| crystal | case | functional | mean distance from C to 4 Zn neighbours (for the defect's C) [Å] |
|---|---|---|---|
| wurtzite OZn | carbon replacing oxygen (CO), charge -1, Cs symmetry | PBEsol at r²SCAN's lattice | 1.941 |